| compound | system | theory | adsorption-induced deformation energy of the surface [eV] | adsorbate distortion energy [eV] | interaction energy between the distorted adsorbate and distorted surface [eV] | nonlocal correlation contribution to the adsorption energy (dispersion) [eV] |
|---|---|---|---|---|---|---|
| B(OEt)3 adsorbed on α-cristobalite SiO2(101) with 4.9 single silanols per nm² | coverage 0.61 per nm², intact | r2SCAN+rVV10 | 0.23 | 0.08 | -1.36 | -0.41 |